Calculated properties

vitreous As2Se3, reaction Se-Se + HCl → Se-Cl + H-Se of one molecule with one Se-Se bond, at one 2.35 Å bond picked for a low transition state and for a low product, with the attacked Se bonded to 1 Se and 1 As, and the leaving Se to 1 Se and 1 As at an angle of 92° to the bond, at the transition state; r²SCAN+rVV10 (remark: a learned potential made the glass; the highest of 2 saddles); Bader atomic charge Q of the attacked selenium centre: -0.14 e; partial charge (Bader) on the leaving Se: -0.14 e; AIM charge on the chlorine atom from the reactant molecule: -0.56 e; QTAIM charge of the transferred H atom: 0.20 e